DFT-PBEsol run on Ga5LaNi (space group P4/mmm) finished: elastic constant C33 = 165.0 GPa, elastic constant C44 = 41.09 GPa, ν_VRH = 0.251, aggregate compressional wave velocity VP = 4.627 km s⁻¹, polycrystalline shear wave velocity = 2.670 km s⁻¹, elastic Debye temperature θD = 335.2 K
DFT-r2SCAN run on Cr4Mg (space group I4/m), keeping the Cr4Al lattice finished: elastic constant C33 = 394.1 GPa, elastic constant C44 = 47.51 GPa, ν_VRH = 0.383, aggregate compressional wave velocity VP = 6.906 km s⁻¹, polycrystalline shear wave velocity = 3.010 km s⁻¹, elastic Debye temperature θD = 444.3 K
DFT-PBEsol run on Y4PdCu2Zn (space group R-3m) finished: elastic constant C33 = 134.2 GPa, elastic constant C44 = 35.86 GPa, ν_VRH = 0.301, aggregate compressional wave velocity VP = 4.445 km s⁻¹, polycrystalline shear wave velocity = 2.372 km s⁻¹, elastic Debye temperature θD = 287.4 K
DFT-PBEsol run on Ti2SiWC4 (space group P3m1) finished: elastic constant C33 = 347.0 GPa, elastic constant C44 = 34.79 GPa, ν_VRH = 0.362, aggregate compressional wave velocity VP = 6.809 km s⁻¹, polycrystalline shear wave velocity = 3.164 km s⁻¹, elastic Debye temperature θD = 461.4 K
DFT-r2SCAN run on MgMnO6Te (space group P312) (remark: not the ground state) finished: elastic constant C33 = 171.8 GPa, elastic constant C44 = 61.52 GPa, largest local magnetic moment (spin contribution) = 2.794 μB, ν_VRH = 0.258, aggregate compressional wave velocity VP = 6.857 km s⁻¹, polycrystalline shear wave velocity = 3.918 km s⁻¹
r2SCAN+D3(BJ) run on OS2Y2 (space group P4/nmm), keeping the Bi2OS2 lattice finished: elastic constant C33 = 112.2 GPa, elastic constant C44 = 7.44 GPa, ν_VRH = 0.330
DFT-PBEsol run on BaMg2LaCo (space group P4/mmm) finished: elastic constant C33 = 108.3 GPa, elastic constant C44 = 23.18 GPa, ν_VRH = 0.250, aggregate compressional wave velocity VP = 3.814 km s⁻¹, polycrystalline shear wave velocity = 2.202 km s⁻¹, elastic Debye temperature θD = 241.3 K
DFT-PBEsol run on BiGaO6W (space group P312) finished: elastic constant C33 = 165.7 GPa, elastic constant C44 = 67.74 GPa, ν_VRH = 0.313, aggregate compressional wave velocity VP = 5.284 km s⁻¹, polycrystalline shear wave velocity = 2.756 km s⁻¹, elastic Debye temperature θD = 393.6 K
DFT-PBEsol run on ordered La2Ni3AuSi0.5Ge3.5 (space group I-42m) finished: elastic constant C33 = 192.2 GPa, elastic constant C44 = 70.79 GPa, ν_VRH = 0.299, aggregate compressional wave velocity VP = 4.785 km s⁻¹, polycrystalline shear wave velocity = 2.561 km s⁻¹, elastic Debye temperature θD = 328.9 K
DFT-r2SCAN run on AgCd2InSe4 (space group I-42m) finished: elastic constant C33 = 61.98 GPa, elastic constant C44 = 20.42 GPa, ν_VRH = 0.374, aggregate compressional wave velocity VP = 3.564 km s⁻¹, polycrystalline shear wave velocity = 1.597 km s⁻¹, elastic Debye temperature θD = 175.8 K
BLYP+D3 run on GaGeSbSe (space group P3m1) (remark: doubtful: it relaxed to a cell whose proportions differ from the given one's by over 8%) finished: elastic constant C33 = 34.55 GPa, elastic constant C44 = 15.57 GPa, ν_VRH = 0.262
DFT-PBEsol run on HgSe3Sn2 (space group I4/mmm) finished: elastic constant C33 = 86.28 GPa, elastic constant C44 = 9.59 GPa, ν_VRH = 0.363, aggregate compressional wave velocity VP = 3.343 km s⁻¹, polycrystalline shear wave velocity = 1.552 km s⁻¹, elastic Debye temperature θD = 177.8 K
DFT-r2SCAN run on TaV4W4 (space group I4/mmm) finished: elastic constant C33 = 369.8 GPa, elastic constant C44 = 42.58 GPa, ν_VRH = 0.394, aggregate compressional wave velocity VP = 4.822 km s⁻¹, polycrystalline shear wave velocity = 2.021 km s⁻¹, elastic Debye temperature θD = 276.5 K
DFT-PBEsol run on Zr4CuIn3 (space group P4/mmm) finished: elastic constant C33 = 157.8 GPa, elastic constant C44 = 74.10 GPa, ν_VRH = 0.291, aggregate compressional wave velocity VP = 4.737 km s⁻¹, polycrystalline shear wave velocity = 2.570 km s⁻¹, elastic Debye temperature θD = 314.2 K
DFT-PBEsol run on Br6K2Pb (space group I4/m) finished: elastic constant C33 = 22.23 GPa, elastic constant C44 = 4.62 GPa, median optical transition energy = 3.918 eV, ν_VRH = 0.350, aggregate compressional wave velocity VP = 2.127 km s⁻¹, polycrystalline shear wave velocity = 1.021 km s⁻¹
DFT-HSE06 run on CaGe2S3 (space group P-3m1) finished: elastic constant C33 = 114.0 GPa, elastic constant C44 = 58.98 GPa, ν_VRH = 0.221, aggregate compressional wave velocity VP = 5.864 km s⁻¹, polycrystalline shear wave velocity = 3.510 km s⁻¹, elastic Debye temperature θD = 418.3 K
DFT-r2SCAN run on Zr6O2N (space group P-31m), on the lattice of Zr6C2N finished: elastic constant C33 = 257.9 GPa, elastic constant C44 = 81.34 GPa, ν_VRH = 0.227, aggregate compressional wave velocity VP = 6.332 km s⁻¹, polycrystalline shear wave velocity = 3.764 km s⁻¹, elastic Debye temperature θD = 482.1 K
DFT-r2SCAN run on Mg4Sr3Y (space group P4/mmm) finished: elastic constant C33 = 34.03 GPa, elastic constant C44 = 24.00 GPa, ν_VRH = 0.242, aggregate compressional wave velocity VP = 4.066 km s⁻¹, polycrystalline shear wave velocity = 2.372 km s⁻¹, elastic Debye temperature θD = 241.0 K
DFT-r2SCAN run on Ba6Tc2N6O (space group R-3) finished: elastic constant C33 = 72.05 GPa, elastic constant C44 = 20.39 GPa, ν_VRH = 0.284, aggregate compressional wave velocity VP = 3.958 km s⁻¹, polycrystalline shear wave velocity = 2.173 km s⁻¹, elastic Debye temperature θD = 257.1 K
DFT-PBEsol run on GaNi4SbZr2 (space group P-3m1) finished: elastic constant C33 = 245.2 GPa, elastic constant C44 = 72.68 GPa, ν_VRH = 0.309, aggregate compressional wave velocity VP = 5.566 km s⁻¹, polycrystalline shear wave velocity = 2.926 km s⁻¹, elastic Debye temperature θD = 396.3 K
DFT-PBEsol run on CoIn8Sc2 (space group P4/mmm) finished: elastic constant C33 = 124.3 GPa, elastic constant C44 = 27.19 GPa, ν_VRH = 0.308, aggregate compressional wave velocity VP = 3.924 km s⁻¹, polycrystalline shear wave velocity = 2.068 km s⁻¹, elastic Debye temperature θD = 249.4 K
BEEF-vdW run on Ca3Cu2P4Zn2 (space group P-3m1) finished: elastic constant C33 = 104.3 GPa, elastic constant C44 = 36.50 GPa, ν_VRH = 0.217, aggregate compressional wave velocity VP = 5.709 km s⁻¹, polycrystalline shear wave velocity = 3.432 km s⁻¹, elastic Debye temperature θD = 421.6 K
DFT-r2SCAN run on YAuZn2Ge (space group I4mm) finished: elastic constant C33 = 169.2 GPa, elastic constant C44 = 45.11 GPa, ν_VRH = 0.296, aggregate compressional wave velocity VP = 4.305 km s⁻¹, polycrystalline shear wave velocity = 2.319 km s⁻¹, elastic Debye temperature θD = 290.4 K
DFT-PBEsol run on Lu3O (space group P6322) finished: elastic constant C33 = 144.4 GPa, elastic constant C44 = 51.26 GPa, ν_VRH = 0.245, aggregate compressional wave velocity VP = 3.604 km s⁻¹, polycrystalline shear wave velocity = 2.095 km s⁻¹, elastic Debye temperature θD = 253.8 K
DFT-PBEsol run on Cs2InF5 (space group P4/mmm) finished: elastic constant C33 = 92.66 GPa, elastic constant C44 = 8.66 GPa, ν_VRH = 0.279, aggregate compressional wave velocity VP = 2.886 km s⁻¹, polycrystalline shear wave velocity = 1.598 km s⁻¹, elastic Debye temperature θD = 186.4 K
DFT-PBEsol run on Pd10AlGaAs2 (space group I4/mmm) finished: elastic constant C33 = 262.2 GPa, elastic constant C44 = 85.17 GPa, ν_VRH = 0.323, aggregate compressional wave velocity VP = 5.199 km s⁻¹, polycrystalline shear wave velocity = 2.658 km s⁻¹, elastic Debye temperature θD = 359.0 K
DFT-r2SCAN run on RuSn2 (space group I4/mcm) finished: elastic constant C33 = 217.9 GPa, elastic constant C44 = 64.86 GPa, ν_VRH = 0.280, aggregate compressional wave velocity VP = 4.842 km s⁻¹, polycrystalline shear wave velocity = 2.676 km s⁻¹, elastic Debye temperature θD = 329.4 K
DFT-r2SCAN run on BGaP2 (space group P-4m2), keeping the GaBAs2 lattice finished: elastic constant C33 = 161.1 GPa, elastic constant C44 = 77.53 GPa, ν_VRH = 0.086, aggregate compressional wave velocity VP = 6.920 km s⁻¹, polycrystalline shear wave velocity = 4.659 km s⁻¹, elastic Debye temperature θD = 578.1 K
DFT-HSE06 run on rhombohedral Lu6MoO12 (space group R-3) finished: elastic constant C33 = 286.4 GPa, elastic constant C44 = 82.02 GPa, ν_VRH = 0.308, aggregate compressional wave velocity VP = 5.283 km s⁻¹, polycrystalline shear wave velocity = 2.781 km s⁻¹, elastic Debye temperature θD = 395.6 K
DFT-r2SCAN run on TiB (space group I41/amd) finished: elastic constant C33 = 450.6 GPa, elastic constant C44 = 198.4 GPa, ν_VRH = 0.144, aggregate compressional wave velocity VP = 10.26 km s⁻¹, polycrystalline shear wave velocity = 6.617 km s⁻¹, elastic Debye temperature θD = 985.8 K; vs experiment: TiB (Pnma): Debye temperature = 662 K (calorimetric, traces of TiB2, low-temperature specific heat)
DFT-r2SCAN run on HfNScTi (space group P-3m1) finished: elastic constant C33 = 238.0 GPa, elastic constant C44 = 40.21 GPa, ν_VRH = 0.299, aggregate compressional wave velocity VP = 5.269 km s⁻¹, polycrystalline shear wave velocity = 2.822 km s⁻¹, elastic Debye temperature θD = 372.1 K
DFT-PBEsol run on Ag2CdCu2InSc2 (space group P-4m2) finished: elastic constant C33 = 122.2 GPa, elastic constant C44 = 64.19 GPa, ν_VRH = 0.348, aggregate compressional wave velocity VP = 4.340 km s⁻¹